DFT results

We ran hybrid DFT (HSE06) on LaLiP$_{2}$ [P2$_{1}$/m, monoclinic] and found that its computed E$_{gap}$ is 0.82 eV.
When GaFeO$_{3}$ [Cm, monoclinic] is calculated with r²SCAN, by a search for non-collinear orders, the total magnetization from a noncollinear calculation is 0.00 μB per formula unit.
When RbVF4 [P4/mmm] is calculated with r²SCAN+U, the max. atomic moment is 1.50 μB, the magnetic polarization J is 0.00 T and the E(lowest non-FM order) − E(FM) is -22 meV per magnetic atom.
We ran r²SCAN+D4 on Bi2Se2S [Pnma] and found that its V/N is 27.8 Å3/atom.
When VBiPbO$_{5}$ [C2/m, monoclinic] is calculated with hybrid DFT (HSE06), the computed min. direct gap is 3.92 eV.
We ran DFT (r2SCAN) on Rb$_{3}$AgC$_{2}$N$_{2}$ [P$\bar{3}$m1, trigonal] and found that its total magnetic moment per atom is 0.00 μB per atom.
We ran DFT (PBE) on Zn3PI3 [C2221] and found that its E$_{f}$ is -0.48 eV atom⁻¹.
When NiFeF6 [P21/c] is calculated with DFT (r2SCAN), the total magnetic moment per atom is 0.00 μB per atom.
When Ba2LaF7 [P63/mmc] is calculated with DFT (r2SCAN), the total magnetic moment per atom is 0.00 μB per atom.
When InCdBr$_{3}$ [Cmcm, orthorhombic] is calculated with r²SCAN+rVV10, the mass per unit volume is 5.24 g/cm³, the ΔE vs. competing phases is 8 meV atom⁻¹ and the cohesive energy of the solid is 2.60 eV atom⁻¹.
We ran DFT (r2SCAN) on V$_{2}$GaMn$_{3}$O$_{8}$ [P1, triclinic] and found that its E$_{f}$ is -2.24 eV atom⁻¹.
We ran hybrid DFT (HSE06) on YCaLiF$_{6}$ [P3, trigonal] and found that its computed E$_{gap}$ is 10.42 eV.